First-principles data

- amorphous InGaZnO4 quenched at 270 K/ps, In atom (neighbours O at 2.12, 2.18, 2.22, 2.36 and 2.41 Å; H at 2.16 Å; nearest metal Ga at 2.93 Å; 2.11 Å from the defect) at an O vacancy holding one H (charge 0; as H on metal; the missing O was bonded to 1 In, 1 Ga and 2 Zn; nearest metals Zn at 1.7 Å, In at 2.1 Å, Ga at 2.3 Å, Zn at 2.4 Å and In at 3.4 Å): r2SCAN (remark: a learned potential made the glass; it may ionize in a larger cell; this form is never the stable one in HSE06) l = 0 component of the spin population in the atom's PAW augmentation sphere 0.058 electrons, p-orbital spin population in the atom's PAW sphere 0.045 electrons, on-site d spin population (PAW sphere) 0.007 electrons
- a-ZrO2-coated a-Al2O3, O atom (bonded to 3 Al at 1.85 to 1.99 Å; 3.4 Å from the defect's centre; 1.6 Å into the amorphous Al2O3 from the interface) at interstitial H (charge +1; 2.2 Å into the amorphous Al2O3 from the interface) in a stack: PBEsol ΔSCF on HSE06 geometries (remark: atoms' shifts narrowly missed their lab check; one small model of the interface; includes a wider rearrangement of the stack) XPS binding-energy shift of O 1s from the same atom's defect-free value 0.07 eV, O 1s core-level shift in the initial-state approximation, with respect to the same atom in the absence of the defect 0.12 eV, core-hole screening contribution to the O 1s shift with respect to the same atom in the absence of the defect -0.05 eV
- atomic Ni adsorbed on Al/Ni-terminated NiAl(110) precovered with 6.4 CH per nm², simulation cell of 0.94 nm² in the surface plane: r²SCAN+rVV10//rev-vdW-DF2 (remark: the same calculation in rev-vdW-DF2 missed its lab check on clean surfaces; the layer rearranges into a lower form than its reference) E_f vs. bulk Ni 0.35 eV, shift in adsorption energy vs. the clean surface (positive if weaker) -0.85 eV
- gaseous YCl2(SMe), name: dichloro(methanethiolato)yttrium: ωB97M-V without VV10//ωB97X-D3(BJ) permanent electric dipole moment 1.82 D
- gas-phase reaction WOCl4(NH2Me) → WOCl4 + MeNH2: a collision-limit estimate on ωB97M(2)//PBE0-D3(BJ) (remark: not checked against measurements) log₁₀ of the upper-bound high-pressure-limit rate coefficient in s⁻¹ at 200 °C 5.8, log₁₀ of the upper-bound high-pressure-limit rate coefficient in s⁻¹ at 300 °C 7.9, log₁₀ of the upper-bound high-pressure-limit rate coefficient in s⁻¹ at 400 °C 9.4
- otherwise hydrogen-covered AlN(0001) surface, reaction NH2* + H* → NH* + H2(g) (elimination from an adsorbed fragment; the group's H leaves with the other site's H) at two neighbouring top atoms (Al-NH2 and Al-H), θ_H = 0.75 ML, cell area 1.00 nm²: rev-vdW-DF2//r²SCAN+rVV10 (remark: not checked against measurements; the surface rearranged as it relaxed) barrier height 1.35 eV, reverse barrier from the adsorbed products 0.82 eV
- the reaction Mo(N(CH3)2)4* → Mo(CH3NCH2)(N(CH3)2)3* + H* on Mo(110) precovered with 14.3 Si per nm², 1.75 nm² cell: rev-vdW-DF2 (remark: this method missed its lab check on clean surfaces' barriers) ETS relative to the gas-phase reactant -0.74 eV
- antiparallel bilayer of WSi2N4 with its upper layer shifted 7/12 of the cell's long diagonal from AbBcBbA AcCbCcA stacking, sites lettered from the bottom, anions in capitals, AbBcBbA BaAcAaB is at 1/3: r²SCAN+rVV10 (remark: not checked against measurements) energy relative to AbBcBbA BaAcAaB stacking 40.97 meV per unit cell, interlayer gap Δz between the interfacial atomic planes 3.130 Å